Computed values

When ZnCuRhSc (space group F-43m) is calculated with LDA (VWN), the calculated band gap is 0.0 eV.

We ran PBEsol on Ru3Ta (space group I4/mmm) and found that its atomic volume is 14 A^3/atom.

We ran r2SCAN+rVV10 on InIr4Y (space group F-43m) (at the lattice parameters of YNi4In) and found that its calculated band gap is 0.0 eV.

When Al2B4N5Sb (space group R3) is calculated with PBEsol, the stiffness matrix element C13 is 74.13 GPa, the stiffness matrix element C33 is 239.7 GPa, the stiffness matrix element C44 is 55.60 GPa, the ν_VRH is 0.270, the longitudinal acoustic velocity (polycrystalline average) is 8.532 km s⁻¹ and the transverse elastic wave velocity in the polycrystal is 4.786 km s⁻¹.